Calculated properties

Q: What does SevenNet-0 (machine-learned potential) give for F6Mg2Sr in C2/m?
A: The Voigt–Reuss–Hill shear modulus is 27.52 GPa, the aggregate Young's modulus Y (VRH) is 71.39 GPa, the Poisson's ratio (Voigt–Reuss–Hill average) is 0.297, the aggregate compressional wave velocity VP is 5.500 km s⁻¹, the S-wave velocity of the polycrystalline material is 2.955 km s⁻¹ and the elastic-constant Debye temperature TD is 401.5 K.

In the lab, SnPTe3 (phase not stated) shows a density of 6.18 g/cm³.
Q: What does r2SCAN give for SnPTe3 in P21/m?
A: The ρ is 5.679 g/cc, the mean nearest-neighbor separation is 2.766 Å, the unit-cell parameter a is 7.628 Å, the cell parameter along the b axis is 4.028 Å, the unit-cell parameter c is 10.48 Å and the angle between the a and c axes of the conventional cell is 104.7 °.

Task: estimate the MS-PBEl result for Co5FeGe2 in I4/mmm.
Answer: average DOS within approximately ±0.2 eV of the Fermi level 0.690 states/eV per atom, spin polarisation of the electronic states near the Fermi level -41.22 % and maximum local spin moment 3.013 Bohr magnetons

Task: estimate the HSEsol result for MnPdSb4 in P2/m (spins up-up-down-down).
Answer: net magnetization 0.00 μB/atom

Task: estimate the rVV10 result for F7PSn in P-1.
Answer: K0 28 GPa

Task: estimate the rVV10 result for C5H9Br4Hg2NO2 in P1 (same cell size and shape as C5H9Cl4Hg2NO2).
Answer: effective mass of electrons 0.69 m0

Task: estimate the HSE06 result for SnV in P2_13.
Answer: average volume per atom 17.4 Å³/atom

Task: estimate the HSE06 result for Cs2NaVClF5 in I4mm.
Answer: net magnetization 0.20 μB/atom

Task: estimate the r2SCAN result for Al2CMo2 in P6_3/mmc (same cell size and shape as Mo2Ga2C).
Answer: average DOS within approximately ±0.2 eV of the Fermi level 0.387 states/eV per atom

Q: What does PET-MAD-S 1.6 (machine-learned potential) give for AlCd3In2 in Cmmm (-3.6% (001) biaxial strain)?
A: The energy difference ΔE with respect to the unstrained lattice is 7.758 meV/atom and the average in-plane stress (tensile positive) is -1.438 GPa.

Q: What does HSE12 give for C8H18N2Te4 in C2/m (-0.75% (100) biaxial strain)?
A: The calculated minimum vertical band gap is 2.018 eV and the direction-averaged hole mass mh (harmonic mean) is 0.951 m0.

When CoAl (Pm-3m) is measured, the Young's modulus is 300 GPa (B2, 250 K).
Task: estimate the LDA result for B2 cobalt monoaluminide in Pm-3m.
Answer: average DOS within approximately ±0.2 eV of the Fermi level 0.441 states/eV per atom, avg. Fermi velocity vF 2.947 10⁵ m/s, Voigt–Reuss–Hill shear modulus 125.6 GPa, aggregate Young's modulus Y (VRH) 313.6 GPa, second-order elastic constant C11 322.2 GPa and second-order elastic constant C12 150.2 GPa